First-principles data

r2SCAN+rVV10 run on Ge₃P₄ in P4̄3m finished: electrons' distance to the next band at their edge = 0.00 eV, holes' least distance to the next band, among the states near their edge = 0.00 eV, hole mass in the lightest direction = 0.38 mₑ, hole mass in the heaviest direction = 0.38 mₑ, distance from the holes' edge to the other spin's = 0.00 eV, holes' distance to the next band at their edge = 0.62 eV
r2SCAN, of the electrons alone, at long wavelengths run on sodium titanium oxide Na₂Ti₄O₉ in C2/m finished: birefringence = 0.285, refractive index = 2.046
r2SCAN meta-GGA run on AlB2-type LuB₂ finished: density = 9.79 g/cm³, energy above competing phases = -170 meV/atom, cohesive energy = 6.34 eV/atom, states at Fermi level = 0.26 per eV per atom [observed: density = 9.76 g/cm³ (hexagonal)]
r2SCAN+rVV10 run on intermetallic FePd₄ in I4/m finished: bulk modulus = 194 GPa
r2SCAN+rVV10 run on Pb₃Bi₂Te₂Se₄ in R3̄m finished: formation energy = -0.5 eV/atom
r2SCAN meta-GGA run on L12 ScAl3 in Pm-3m, interstitial P finished: volume that one added P atom takes up = 20.9 Å³, change of the cell's net moment with one P atom added = 0.00 μB
HSE06 hybrid DFT run on radium calcium bismuth sulfide Ra₂Ca₂Bi₂S in I4/mmm finished: calculated least direct gap = 1.00 eV, calculated band gap with spin-orbit coupling = 0.39 eV
r2SCAN+rVV10 run on MgZrN2 in R-3m finished: density = 5.23 g/cm³, energy above competing phases = 11 meV/atom, cohesive energy = 6.01 eV/atom